Calculated properties

With PBEsol, we obtain for Sc4BBr3Cl2 [C2/m] a formation energy of -1.61 eV atom⁻¹. Calculations on Sc5Sb4Te [I4/m] with PBEsol yield a formation energy of -1.06 eV atom⁻¹. Calculations on SrNiCuSi [P-6m2] with r²SCAN yield a formation energy of -0.41 eV atom⁻¹. Calculations on Se2Ta5 [I4/mmm] with OFR2 (remark: doubtful: it includes the strain energy of another functional's geometry) yield a formation energy of -0.42 eV atom⁻¹. Calculations on SSb2W [C2/m] with LDA (remark: doubtful: it includes the strain energy of another functional's geometry) yield a formation energy of -0.33 eV atom⁻¹. Calculations on Sb2Se3 (diantimony triselenide) [P2_1/m] with LDA (remark: doubtful: it includes the strain energy of another functional's geometry) yield a formation energy of -0.19 eV atom⁻¹. When Sb2Se3 (orthorhombic, Pnma) is measured, the formation enthalpy is -127 kJ/mol. With HSE06, we obtain for O8Pd3Zn2 [C2/m] a formation energy of -0.67 eV atom⁻¹. With PBEsol, we obtain for Ag4Ge2Hg2S3Se4Te [P1] a formation energy of -0.17 eV atom⁻¹. With r²SCAN, we obtain for Rh2SiTi [I4/mmm] a formation energy of -0.95 eV atom⁻¹. Calculations on BeMgP4Pb2 [I-4] with PET-OMat-S (machine-learned potential) yield a formation energy of -0.06 eV atom⁻¹. Calculations on GaMgRu [Amm2] with r²SCAN yield a formation energy of -0.26 eV atom⁻¹. Calculations on Na2PtTe2 [Cmc2_1] with PBEsol yield a formation energy of -0.65 eV atom⁻¹.